With r2SCAN, we obtain for a neutral Pb vacancy in PbTi2SnO6 (P4mm) a change in net spin moment caused by a single vacancy of 0.00 μB.
With r2SCAN+rVV10, we obtain for LaGeS3 (P21/c) a volume per atom of 24 Å3/atom.
Calculations on Bi2CoSc6 (P-62m) with r2SCAN+rVV10 yield a total magnetic moment per atom of 0.4 μB/atom.
With r2SCAN, we obtain for a (121)-oriented surface of Sn4Tb3Li4 (Immm) (remark: on (121), next to Li and Tb) a dissociation barrier of adsorbed NH3 (r2SCAN) of 0.95 eV and an E_TS for NH3 dissociation in r2SCAN of -0.194 eV.